[optB88-vdW//rev-vdW-DF2] surface decomposition of CHCHCCHCH* to CHCHCCHC* + H* on the Al termination of NiAl(100) (remark: the same calculation in rev-vdW-DF2 missed its lab check): activation energy from the adsorbed reactant = 2.13 eV
[RPBE//rev-vdW-DF2] *CH₂CHC → *CHCHC + *H over Ir(100): activation energy from the adsorbed reactant = 0.62 eV
[optB88-vdW//rev-vdW-DF2] reaction Ru(PhEt)(chd)* → Ru(cyclo[CH2CHCHCHCHCH])(PhEt)* + H* on Ru(10-15) precovered with 11.8 H per nm², 1.69 nm² cell, PhEt: ethylbenzene, chd: 1,3-cyclohexadiene (remark: the same calculation in rev-vdW-DF2 missed its lab check on clean surfaces' barriers; an adsorbate's ring lies on the surface, and has nearly left its metal; the barrier may be too low, as DFT didn't follow the whole path): activation energy from the adsorbed reactant = 0.47 eV
[RPBE//rev-vdW-DF2] transfer of one hydrogen atom from SiH₂I₂* to the surface, leaving SiHI₂*, on I-modified NiSi(111) (Ni/Si-terminated, 5.2 preadsorbed I/nm²), lateral cell area: 1.16 nm² (remark: it may split as it lands; the layer rearranges into a higher form than its reference, and a lower one may exist; the reactant is unbound in this method, so this means little): activation energy from the adsorbed reactant = 1.68 eV
[RPBE//rev-vdW-DF2] the reaction MoOCl4* → MoOCl3* + Cl* on Si-terminated tetragonal MoSi2(112) precovered with 6.5 Cl per nm², 1.24 nm² cell (remark: the surface itself rearranges; the layer rearranges into a higher form than its reference, and a lower one may exist; an adsorbed state may be short-lived; the saddle has no imaginary mode on a rigid slab; may include a further rebuilding of the surface; the reactant is unbound in this method, so this means little): activation energy from the adsorbed reactant = 2.28 eV
[optB88-vdW//rev-vdW-DF2] elementary step AlH(CH₃)₂* → Al(CH₃)₂* + H* at the Al/Ru-terminated (110) surface of RuAl (remark: the same calculation in rev-vdW-DF2 missed its lab check; it probably has a faster way to split): activation energy from the adsorbed reactant = 0.24 eV, energy of the activated complex relative to the reactant in the gas phase = -2.44 eV
[r²SCAN+rVV10//rev-vdW-DF2] *CH₃C(O)CHCCCH → *CH₂C(O)CHCCCH + *H over Rh(100) (remark: the same calculation in rev-vdW-DF2 missed its lab check): activation energy from the adsorbed reactant = 0.35 eV
[optB88-vdW//rev-vdW-DF2] elementary step SiFI₃* → SiI₃* + F* at the Co/Si-terminated (110) surface of CoSi₂ (remark: the same calculation in rev-vdW-DF2 missed its lab check; the path may rise further; only an estimate, as no saddle converged; further bonds break past the saddle): activation energy from the adsorbed reactant = 0.00 eV, energy of the activated complex relative to the reactant in the gas phase = -1.10 eV